LaRuSiN (P4/nmm) was studied in r2SCAN, where its PDOS(EF) of lanthanum 5d orbitals per eV per atom of La equals 0.19, its PDOS(EF) of lanthanum 4f orbitals per eV per atom of La equals 0.028, its PDOS(EF) of ruthenium 4d orbitals per eV per atom of Ru equals 0.52, its PDOS(EF) of silicon 3p orbitals per eV per atom of Si equals 0.075 and its PDOS(EF) of nitrogen 2p orbitals per eV per atom of N equals 0.033.

Within r2SCAN, CaAu4In2Al (R-3m) is found to have an ε2 at 3 eV excluding the intraband (Drude) term of 7.3 and an ε2 at 5 eV excluding the intraband (Drude) term of 3.8.

Within r²SCAN+rVV10, OsBr5Cl (P-1, No. 2) is found to have a number of 5d electrons per osmium atom in filled states of 6.3, a band center ε_5d − E_VBM of occupied Os states of -3.39 eV, a number of 4p electrons per bromine atom in filled states of 5.1, a band center ε_4p − E_VBM of occupied Br states of -2.99 eV, a number of 3p electrons per chlorine atom in filled states of 5.3 and a band center ε_3p − E_VBM of occupied Cl states of -3.03 eV.

Within r2SCAN, MnPt2Zn6 (C2/m, No. 12) is found to have a D(EF) with spin-orbit interaction of 0.27 per eV per atom and a cohesive energy with SOC of 2.83 eV per atom.

Within r²SCAN+U, TlFe3F9 (Amm2, No. 38) is found to have a dNN(Fe–F) of 1.88 Å and a dNN(Tl–F) of 2.79 Å.

Ba2Pd2Sn (Fdd2) was studied in r2SCAN, where its bulk modulus K equals 43 GPa.

Within r2SCAN, Cs2NaZrOF5 (I4mm, No. 107) is found to have a me* in the ab plane of 8.6 m_0 and an effective mass of electrons along the crystallographic c axis of 18 m_0.

Within r2SCAN, CsCmO2 (P6_3/mmc, No. 194) is found to have a mean atomic volume of 19.8 A^3/atom.

LaAg2Al4 (Cmmm, No. 65) was studied in r2SCAN, where its dNN(Ag–Al) equals 2.58 Å and its dNN(La–Ag) equals 3.44 Å.

Sr2MnRh3Sb4 (P-4m2, No. 115) was studied in r2SCAN, where its number of 5p electrons per antimony atom in filled states equals 3.7 and its centroid of the occupied Sb 5p PDOS (EF = 0) equals -3.44 eV.

Within r²SCAN+rVV10, Rb3Ba2PaS6 (C2/m, No. 12) is found to have an effective electron mass in the b direction of 43 m_0 and an electron effective mass along the a axis of 45 m_0.

Within r2SCAN, Sc2RuCu (Fm-3m) is found to have an ωp of 5.43 eV, a root-mean-square Fermi velocity of 5.79 ×10⁵ m/s and a ρλ of 9.89 ×10⁻¹⁶ Ω m².

Within r2SCAN, CaYMg2 (P4/mmm, No. 123) is found to have a hyperbolic spectral bandwidth Δ(ħω) of 0.00 eV and an average interband ε₂ between 800 and 2500 nm of 26.

Y6SnSe2S3 (C2/m, No. 12) was studied in r2SCAN, where its number of 4d electrons per yttrium atom in filled states equals 2.1, its number of 5s electrons per tin atom in filled states equals 1.3, its centroid of the occupied Sn 5s PDOS (EF = 0) equals -7.61 eV, its number of 5p electrons per tin atom in filled states equals 3.2, its centroid of the occupied Sn 5p PDOS (EF = 0) equals -1.90 eV and its number of 4p electrons per selenium atom in filled states equals 4.7.

Within r2SCAN, HfZrTiPd4P4 (Pm) is found to have a mean atomic volume of 16.2 A^3/atom.

Within HSE06, Au2SnTe3 (Imm2, No. 44) is found to have a computed energy gap including spin-orbit interaction of 0.00 eV.